{"formula": "PdBaH6", "sg": "R-3m, #166", "xc": "PET-MAD-S 1.6 (machine-learned potential)", "Hill-averaged shear modulus GH [GPa]": 19.73, "VRH-averaged elastic modulus E [GPa]": 48.95, "elastic constant C11 [GPa]": 56.16, "elastic constant C12 [GPa]": 16.96, "elastic constant C13 [GPa]": 20.82, "elastic constant C33 [GPa]": 53.41}